1. orthorhombic BiSbSe3 in Pnma: r2SCAN+D4 density ρ 6.60 g/cc, decomposition energy ΔEd (compound minus competing phases) 10 meV per atom
2. CdLaPt₄ in P4/mmm, No. 123: DFT (r2SCAN) total magnetic moment per atom 0.00 μB/atom
3. GdRhH2 in P4/mmm: DFT (r2SCAN) total magnetic moment per atom 1.82 μB/atom
4. F₅RbRe in P4/mmm, No. 123: DFT (r2SCAN) V/N 18.9 Å3/atom
5. Mn₃NaNb₄O₁₂ in Im3̄, No. 204: DFT (r2SCAN) density ρ 5.43 g/cc, E_coh 6.01 eV per atom, DOS at the Fermi level 0.29 per eV per atom
6. glaserite-type K₃O₈ScV₂: DFT (PBEsol) formation energy from the elements -2.61 eV per atom
7. vanadium(II) chloride in C2/c, No. 15: r2SCAN+U V/N 21.9 Å3/atom
8. MgSiY in I4/mmm, No. 139: DFT (r2SCAN) V/N 21.8 Å3/atom